DFT results

According to rev-vdW-DF2//r²SCAN+rVV10, pyridine adsorbed on Si(111), with one H on each top Si atom (molecularly adsorbed at 0.87 per nm²) (remark: not checked against measurements) has an electronic adsorption energy ΔE_ads, exothermic negative of -0.31 eV. At the ωB97M-V//r²SCAN+rVV10 level, NH2 on dehydrated amorphous SiO2 with strained, exposed Si and 1.4 free OH/nm² (molecularly adsorbed at 0.69 per nm²) (remark: the same calculation in r2SCAN+rVV10 missed its lab check; one small patch, and a learned potential made the glass; the surface is metastable, as it has a lower form) shows an electronic adsorption energy ΔE_ads, exothermic negative of -1.25 eV. According to r²SCAN+rVV10, Ru(EtCp)2 adsorbed on hydroxylated α-Al2O3(0001), with 15.3 bridging OH per nm² (molecularly adsorbed at 0.73 per nm²) (remark: not checked against measurements) has an electronic adsorption energy ΔE_ads, exothermic negative of -1.03 eV. At the RPBE-D3//r²SCAN+rVV10 level, CHF3 adsorbed on OH-terminated amorphous HfO2 (6.7 OH nm⁻²) (molecularly adsorbed at 0.84 per nm²) (remark: not checked against measurements; one small patch, and a learned potential made the glass) shows an electronic adsorption energy ΔE_ads, exothermic negative of -0.46 eV.